compound  symmetry  system  functional  result
MoAsP  Pca21  +2% biaxial strain in the (001) plane  r2SCAN  electronic DOS in a window of about ±0.4 eV centered on the Fermi energy 0.246 states/eV per atom; E(ε) − E(0) 12.76 meV atom⁻¹; mean in-plane stress (negative in compression) 6.234 GPa
BaSrHg2Sb2  P-3m1  at 6 GPa  SOGGA  electronic DOS in a window of about ±0.2 eV centered on the Fermi energy 0.359 states/eV per atom
Hf₃Fe₄Sn  R3̄m, no. 166  -  MACE-MPA-0 (machine-learned potential)  V/N 15.2 Å³/atom
C₇H₈O₂Te  P1̄, no. 2  +0.75% uniaxial strain along [010]  HSE06+D3  longest O bond length in the first coordination shell 1.422 Å; mean lateral strain ε_lat -0.074 %
Hg₄ZnSe₂Te₃  R3m, no. 160  -  SevenNet-0 (machine-learned potential)  lowest zone-centre optic mode frequency (negative when imaginary) 15.19 cm⁻¹
α-WSnO₄  -  +3% shear strain between [001] and [100]  r2SCAN  hole effective mass m_h* harmonically averaged over directions 1.721 m₀; E(ε) − E(0) 1.240 meV atom⁻¹; tangential stress 0.980 GPa
Rb₂Sc₂Bi₂S  I4/mmm, no. 139  -  HSE06  electronic DOS in a window of about ±0.2 eV centered on the Fermi energy 0.129 states/eV per atom
LaIr2In9  P6/mmm  -  MACE-MPA-0 (machine-learned potential)  C44 25.68 GPa; VRH Poisson's ratio 0.378; longitudinal wave speed c_L in a polycrystal 3.199 km s⁻¹; v_t (polycrystal) 1.419 km s⁻¹; Debye temperature Θ_D from the average sound velocity 165.1 K
Pt₁₆BiAs  C2/m, no. 12  -  PBEsol  Debye temperature Θ_D from the average sound velocity 221.2 K
CuAlSnSe4  Imma  -  HSE06  CBM effective mass 0.15 m₀
Si₃C₂Sn  P3m1, no. 156  -  PBEsol  electronic DOS in a window of about ±0.4 eV centered on the Fermi energy 0.148 states/eV per atom; G_VRH 67.81 GPa; Young's modulus (Voigt–Reuss–Hill average) 172.3 GPa; C11 196.2 GPa; C12 84.06 GPa; C13 67.79 GPa
Ti₂SnSe₆  P3̄1m, no. 162  -  r2SCAN+D3(BJ)  lattice constant a 6.356 Å; lattice parameter c 6.042 Å; density ρ 5.408 g/cm³; mean distance to the closest neighbouring atom 2.586 Å; minimum distance from Se to its nearest neighbors 2.572 Å; longest Se bond length in the first coordination shell 2.693 Å